According to PBEsol, SnSi<sub>2</sub>N<sub>4</sub> (P2<sub>1</sub>/m) has an average bond length from Sn to its 4 closest atoms of 2.011 Å.

According to HSE06, PbSnLi<sub>4</sub>S<sub>4</sub>Se<sub>2</sub> (Cm) has an average bond length from Sn to its 4 closest atoms of 2.468 Å and an average bond length from Pb to its 4 closest atoms of 2.559 Å.

According to PBEsol, SnGeSe<sub>2</sub>Te<sub>2</sub> (P1) has an average bond length from Sn to its 4 closest atoms of 2.670 Å.

According to HSE06, In2Sn2O7 (C2/m) has an average bond length from Sn to its 4 closest atoms of 1.960 Å.

At the r2SCAN level, Cd2Sn2PAs3 (C2) shows an average bond length from Sn to its 4 closest atoms of 2.599 Å.

According to HSE06, Sn<sub>2</sub>Ge<sub>2</sub>RuP<sub>4</sub> (P1) has an average bond length from Sn to its 4 closest atoms of 2.523 Å.

At the HSE06 level, Sn<sub>2</sub>Be<sub>2</sub>PAs<sub>3</sub> (C2) shows an average bond length from Sn to its 4 closest atoms of 2.583 Å.